Simulation summary

compound; space group; case; functional; remark; result
the gas-phase dissociative electron attachment e⁻ + AlH(iPr) → AlH + iPr⁻; -; -; ωB97M-V//ωB97X-D3(BJ); not checked against measurements; thermochemical threshold energy at 0 K 1.67 eV
amorphous Al2O3 with 7.2 OH/nm²; -; "reaction O-[C4H11Si]* + MoCl5 → O-MoCl4* + [C4H11Si]Cl at a full inhibitor layer of butylsilane (bound by SiH3(nBu) + H* → SiC4H11* + H2; 2.7 per nm²), 1.11 nm² slab cell, gas phase at 10 Pa"; transition-state theory on rev-vdW-DF2//r²SCAN+rVV10; "not checked against measurements; an unconfirmed saddle; one patch of a glass that a learned potential made; the separated products may be too high; the slab has a lower form; with estimated vibrations"; "log10 of the net rate per site in s⁻¹, ignoring competing reactions (250 °C) 0.0; log10 of the net rate per site in s⁻¹, ignoring competing reactions (400 °C) -0.4; log10 of the net rate per site in s⁻¹, ignoring competing reactions (550 °C) -0.5"
Ru(0001) (clean surface); -; "reaction RuO4 → RuO3* + O* at a full inhibitor layer of bis(dimethylamino)dimethylsilane (bound by SiMe2(NMe2)2 → SiC6H17N2* + ½ H2; 1.9 per nm²), 1.57 nm² periodic slab model"; optB88-vdW//r²SCAN+rVV10; "not checked against measurements; other bonds change too; the inhibitors move aside, over an unknown barrier"; reaction energy (from the separated reactants to the adsorbed products) -5.11 eV
amorphous HfO2 with 6.7 OH/nm²; -; "reaction O-H* + Hf(OtBu)4 → O-Hf(OtBu)3* + tBuOH (Hf(OtBu)4 = tetrakis(tert-butoxo)hafnium) at a full inhibitor layer of bis(dimethylamino)dimethylsilane (bound by SiMe2(NMe2)2 + H* → SiC4H12N* + C2H7N; 1.7 per nm²), 1.19 nm² periodic slab model"; r²SCAN+rVV10; "not checked against measurements; a surface atom is drawn up, over an unknown barrier; one patch of a glass that a learned potential made"; "reaction energy (from the separated reactants to the adsorbed products) 0.18 eV; reaction energy (from the separated reactants to the separated products) 0.54 eV"
Ge-site P-doped Si3Ge (P-4m2, P/(P+Ge) = 3.12%, N_P = 3.8×10²⁰ cm⁻³); -; ordered alloy, periodic dopants in charge state q = 0, undoped lattice parameters from r2SCAN, w/o SOC; LAK on r²SCAN geometries; the same calculation in HSE06 missed its lab check; "optical effective mass along c (undoped host with as many electrons in rigid bands) 0.368 m_e; optical effective mass perpendicular to c (undoped host with as many electrons in rigid bands) 0.487 m_e"
W(110) with 3.5 Cl per nm² on its terrace; -; etch step *WOCl2 + *Cl → WOCl3(g) (the W is an adatom, and takes Cl from the terrace), 1.13 nm² cell; r²SCAN+rVV10; the open-shell product is less sure; zero-point correction to the reaction energy (to the separated products) -0.03 eV
gas-phase dissociation SiBr(OMe) → SiBr + OCH3; -; -; ωB97M-V//ωB97X-D3(BJ); not checked against measurements; bond dissociation energy at 0 K 4.78 eV
the reactant complex of the gas-phase reaction Ti(N(CH3)2)4 + C6H5OH → Ti(OC6H5)(N(CH3)2)3 + HN(CH3)2; -; "singlet; second reactant: a molecular model of a phenolic hydroxyl; surface modeled: an oxidised carbon mask, or a resist"; ωB97M-V//ωB97X-D3(BJ); not checked against measurements; enthalpy at 298 K relative to the separated reactants -39.3 kJ/mol
GaN; P6_3mc; "30° basal-plane Shockley partial, Burgers vector 1/3⟨1-100⟩, line along ⟨11-20⟩, glide plane (0001), core structure: Ga core: glide set, with its core atoms paired along the line; N core: glide set, unreconstructed, dipole array with cores 15 Å apart"; dielectric-dependent r²SCAN hybrid on r²SCAN geometries; "not checked against measurements; the cell has little or no gap, so it may not be converged"; line energy (core, elastic and stacking fault parts, mean of the Ga and N cores) 0.854 eV/Å
Mo(110) (clean surface); -; full inhibitor layer of phenol (bound by phenol → C6H5O* + ½ H2), 1.54 nm² surface unit cell, packing density 2.6 molecules/nm²; r²SCAN+rVV10; -; "mean length of the O-Mo bonds to the surface 2.19 Å; mean length of the C-Mo bonds to the surface 2.46 Å; mean Bader charge of a molecule's largest adsorbed fragment -1.47 e; change in the cell's dipole moment from the uninhibited surface (positive if its positive end points outward) 0.88 e Å"
gas-phase NH2⁺ formation via e⁻ + HfF2(NH2) → HfF2 + NH2⁺ + 2e⁻; -; -; PBE0-D3(BJ)//ωB97X-D3(BJ); "not checked against measurements; the spin-orbit correction may lower a closed shell slightly too much"; thermochemical threshold energy at 0 K 15.62 eV
gaseous Sn(OAc)2; -; name: bis(acetato)tin; B2GP-PLYP-D3(BJ)//ωB97X-D3(BJ); not checked against measurements; "vertical ionization energy 9.24 eV; adiabatic ionization energy 8.79 eV; adiabatic electron affinity (the anion is rearranged) 0.72 eV; anion vertical detachment energy (the anion is rearranged) 1.72 eV"
dissociative electron attachment to gas-phase TiF2(OH)2 yielding TiF(OH)2⁻ + F; -; -; ωB97M-V//ωB97X-D3(BJ); not checked against measurements; thermochemical threshold energy at 0 K 5.20 eV
bare TiN(100); -; "reaction Ru(tmm)(CO)3 → C7H5O3Ru* + H* (by C-H scission, with the H going to the surface's N; Ru(tmm)(CO)3 = tricarbonyl(trimethylenemethane)ruthenium), 1.16 nm² cell, gas at 10 Pa"; transition-state theory on optB88-vdW//r²SCAN+rVV10; "r2SCAN+rVV10 missed its lab check on sticking probabilities; with estimated vibrations"; log10 of the rate constant of the reaction from the adsorbed state in s⁻¹ (250 °C) -3.4
O vacancy with added 2 H near the interface of amorphous HfO2 on monolayer WSe2; -; z = 2.0 Å into amorphous HfO2, with z = 0 at interface 1; r²SCAN+rVV10; "one site in one model; the defect moves or rebonds away from this site; includes a wider rearrangement of the stack; a lower structure may be missing; the passivant doesn't stay bonded at the defect; a nearby site is lower; a lower state of another sort isn't counted; an unsure charge correction; not checked against measurements"; binding energy (positive if bound) relative to 2 free H atoms (Fermi level at the VBM of monolayer WSe2) 5.86 eV
dissociation step Al(CH3CH(CH2)CH3)3F(ad) → Al(CH3CH(CH2)CH3)3(ad) + F(ad) on the Al-terminated γ-TiAl(110) slab; -; -; r²SCAN+rVV10//rev-vdW-DF2; "the same calculation in rev-vdW-DF2 missed its lab check; only an estimate, as no saddle converged; the slab's lower magnetic state isn't used"; activation barrier from the adsorbed reactant 1.21 eV
amorphous SiO2 with 4.1 OH per nm²; -; "reaction [C2H3O2]* + Ru(acac)3 → acac* + [C2H3O2]Ru(acac)2 (Ru(acac)3 = tris(acetylacetonato)ruthenium) at a full inhibitor layer of acetic acid (bound by AcOH + OH* → C2H3O2* + H2O; 3.4 per nm²), less one molecule per cell,, 1.45 nm² cell, gas at 10 Pa"; transition-state theory on rev-vdW-DF2//r²SCAN+rVV10; "not checked against measurements; crowded by its periodic images; one patch of a glass that a learned potential made; the slab has a lower form; with estimated vibrations"; "log10 of the net rate per site in s⁻¹, ignoring competing reactions (150 °C) -20.9; log10 of the net rate per site in s⁻¹, ignoring competing reactions (250 °C) -17.8; log10 of the net rate per site in s⁻¹, ignoring competing reactions (350 °C) -15.7"
adsorbate-free Ta(110) surface; -; ordered monolayer of the carboxylic acid C5H10O2 (R-COOH → RCOO* + ½ H2, R = butyl), 2-molecule cell, 3.72 molecules/nm²; r²SCAN+rVV10 on rev-vdW-DF2 geometries; not checked against measurements; work function of the uncoated surface 5.01 eV
gaseous GaMe3(CO)⁻; -; doublet, anion of: carbonyltrimethylgallium; ωB97X-D3(BJ); -; "Hirshfeld charge on the Ga atom 0.36 e; Hirshfeld charge on each methyl ligand -0.31 e; Hirshfeld charge on the carbonyl ligand -0.44 e; Hirshfeld spin population on the Ga atom 0.14; Hirshfeld spin population on each methyl ligand 0.03; Hirshfeld spin population on the carbonyl ligand 0.81"
a free-standing (110) film of 10 cation layers cut from zinc blende (F-43m) AlN; -; indexed on a 4.4 × 4.4 × 4.4 Å cell, 2×2 cell, with 5 H2O taken up on each face per 54 Å² cell; r²SCAN+rVV10; this method missed its lab check; "surface energy (mean of both faces, relative to the crystal and free H2O at 0 K) -1.62 J/m²; energy change from the bare film (per H2O taken up, negative if favorable) -2.935 eV"
amorphous In-Ga-Zn oxide (In:Ga:Zn = 2:3:1); -; "In atom (bonded to 5 O; to 6 O without the defect; 2.38 Å from the defect) at an O vacancy (charge +2; the missing O was bonded to 2 In, 1 Ga and 1 Zn; nearest metals Ga at 1.7 Å, Zn at 2.1 Å, In at 2.4 Å, In at 2.5 Å and In at 3.5 Å)"; DFT-r2SCAN; "such values missed their lab check, which had only other elements; a learned potential made the glass; includes a lasting rearrangement of the glass"; "quadrupole coupling C_Q of ¹¹⁵In -303 MHz; field-gradient asymmetry η 0.66"
aqueous half-reaction [Co(H2O)6]³⁺ + e⁻ ⇌ [Co(H2O)6]²⁺; -; -; ωB97M-V/SMD//B3LYP-D4 with 12 explicit outer waters; the method's mean absolute error on like measurements is 0.19 V; standard reduction potential vs SHE 1.86 V
gas-phase dissociative electron attachment e⁻ + GeH2(iPr) → GeH(iPr) + H⁻; -; -; r²SCAN-D4//ωB97X-D3(BJ); not checked against measurements; thermochemical threshold energy at 0 K 1.88 eV
clean bixbyite Y2O3(111); -; reaction YCl3(py)* + 3 H* (on O) → Y vacancy holding 3 H + YCl3(py)(g) (py = pyridine) at a top Y atom (originally bonded to 5 O), in-plane supercell area: 1.94 nm2; ωB97M-V//r²SCAN+rVV10; "not checked against measurements; a state may be metastable"; desorption energy of the etch product 5.90 eV